DFT results

Crystal	System	Functional	Remark	Result
cleavage of Si$_3$H$_8$* into SiH$_3$SiH$_2$SiH$_2$* and H* on CsCl-structured RuSi(110) with Ru/Si termination and 12.3 preadsorbed O per nm²	0.97 nm² cell	harmonic transition-state theory on optB88-vdW//rev-vdW-DF2	the same calculation in rev-vdW-DF2 missed its lab check on clean surfaces' barriers; the layer has a lower arrangement that the search missed; the surface itself rearranges; counts from the reactant's rearranged layer; the search may have missed a lower arrangement of the layer; may include a further rebuilding of the surface; any barrier to entering the layer is left out	log10 of the reactive uptake coefficient at 300 °C, excluding site blocking by the layer -5.6
dissociation of RhH(CO)$_4$* into RhH(CO)$_3$* and CO* on the Rh(111) surface precovered with CO at 7.9 nm⁻²	1.01 nm² cell	harmonic transition-state theory on RPBE//rev-vdW-DF2	the saddle has no imaginary mode on a rigid slab; may be too fast, as any rise to the separated fragments isn't counted	log10 of the reactive uptake coefficient at 300 °C, excluding site blocking by the layer -8.0
the reaction Si2Cl6* → SiCl2SiCl3* + Cl* on Co/Si-terminated CoSi(100) precovered with 3.4 PF3 per nm²	1.17 nm² cell	harmonic transition-state theory on RPBE//rev-vdW-DF2	may be too fast, as any rise to the separated fragments isn't counted	log10 of the reactive uptake coefficient at 300 °C, excluding site blocking by the layer -17.3
acetylacetonate release AlH$_2$(acac)* → AlH$_2$* + acac* on iridium (111)	acac: acetylacetonate	harmonic transition-state theory on r2SCAN+rVV10//rev-vdW-DF2	the same calculation in rev-vdW-DF2 missed its lab check on barriers; the barrier may be far too high, as the path may not begin at the reactant's lowest pose	common logarithm of the reaction probability per molecule striking the surface from the gas at 300 °C 0.0
reaction Cu(hfac)(cod)* → Cu(hfac)* + cod* on Al-terminated θ-CuAl2(001) precovered with 1.6 hfac per nm²	1.83 nm² cell, cod: 1,5-cyclooctadiene, hfac: hexafluoroacetylacetonate	harmonic transition-state theory on r2SCAN+rVV10//rev-vdW-DF2	the same calculation in rev-vdW-DF2 missed its lab check on clean surfaces' barriers; the barrier may be far too high, as the path may not begin at the reactant's lowest pose; the surface itself rearranges; the layer rearranges into a higher form than its reference, and a lower one may exist; may be too fast, as any rise to the separated fragments isn't counted; further bonds break past the saddle	log10 of the reactive uptake coefficient at 300 °C, excluding site blocking by the layer 0.0
the reaction Al(N(CH3)2)3* → Al(N(CH3)2)2* + N(CH3)2* on Al-terminated RuAl(100) precovered with 2.5 (Cp) per nm²	1.61 nm² cell	harmonic transition-state theory on r2SCAN+rVV10//rev-vdW-DF2	the same calculation in rev-vdW-DF2 missed its lab check on clean surfaces' barriers; any barrier to entering the layer is left out; may be too fast, as any rise to the separated fragments isn't counted	log10 of the reactive uptake coefficient at 300 °C, excluding site blocking by the layer -6.8
the reaction Si3H8* → SiH3SiH2SiH2* + H* on Si-terminated C54-TiSi2(111) precovered with 8.8 Br per nm²	1.36 nm² cell	harmonic transition-state theory on rev-vdW-DF2	this method missed its lab check on clean surfaces' barriers; the layer has a lower arrangement that the search missed; the surface itself rearranges; counts from the reactant's rearranged layer; the top may be too high, as its layer is in a higher form than the reactant's; the search may have missed a lower arrangement of the layer; may include a further rebuilding of the surface; the layer is metastable	log10 of the reactive uptake coefficient at 300 °C, excluding site blocking by the layer -20.4
reaction SiH3N(CH3)2* → SiH2N(CH3)2* + H* on Si-terminated CoSi2(111) precovered with 2.7 Me-amd per nm²	1.49 nm² cell, Me-amd: N,N'-dimethylacetamidinate	harmonic transition-state theory on optB88-vdW//rev-vdW-DF2	the same calculation in rev-vdW-DF2 missed its lab check on clean surfaces' barriers; the layer has a lower arrangement that the search missed; may be too fast, as any rise to the separated fragments isn't counted	log10 of the reactive uptake coefficient at 300 °C, excluding site blocking by the layer -7.1
the reaction MoHCp(CO)3* → MoH(cyclo[CCHCHCHCH])(CO)3* + H* on Mo(110) precovered with 1.7 (Cp) per nm²	1.75 nm² cell	harmonic transition-state theory on RPBE//rev-vdW-DF2	the barrier may be too high, as the path starts above the reactants' lowest state; may be too fast, as any rise to the separated fragments isn't counted	log10 of the reactive uptake coefficient at 300 °C, excluding site blocking by the layer 0.0
bond scission AlCl3* → AlCl2* + Cl* on Al/Ni-terminated NiAl(110) bearing 2.4 coadsorbed dimethylaminopropoxide (dmap) per nm²	1.64 nm² cell, dmap: 1-dimethylamino-2-propoxide	harmonic transition-state theory on RPBE//rev-vdW-DF2	the layer has a lower arrangement that the search missed; the saddle has no imaginary mode on a rigid slab; the layer rearranges into a higher form than its reference, and a lower one may exist; any barrier to entering the layer is left out; may be too fast, as any rise to the separated fragments isn't counted	log10 of the reactive uptake coefficient at 300 °C, excluding site blocking by the layer 0.0
reaction Ti(N(CH3)2)2Cl2* → Ti(N(CH3)2)Cl2* + N(CH3)2* on Al-terminated Al3Ti(110) precovered with 7.1 CH3 per nm²	1.4 nm² cell	harmonic transition-state theory on r2SCAN+rVV10//rev-vdW-DF2	the same calculation in rev-vdW-DF2 missed its lab check on clean surfaces' barriers; the layer has a lower arrangement that the search missed; the layer rearranges into a higher form than its reference, and a lower one may exist; the search may have missed a lower arrangement of the layer; the layer is metastable; only an estimate, as no saddle converged; may be too fast, as any rise to the separated fragments isn't counted	log10 of the reactive uptake coefficient at 300 °C, excluding site blocking by the layer -30.3
reaction Ru(CH2CHCHCH2)(PhEt)* → Ru(CH2CHCHCH2)* + PhEt* on Ru(0001) precovered with 7.5 O per nm²	1.59 nm² cell, PhEt: ethylbenzene	harmonic transition-state theory on RPBE//rev-vdW-DF2	the saddle is mainly another motion than the bond's breaking; may be too fast, as any rise to the separated fragments isn't counted	log10 of the reactive uptake coefficient at 300 °C, excluding site blocking by the layer -13.0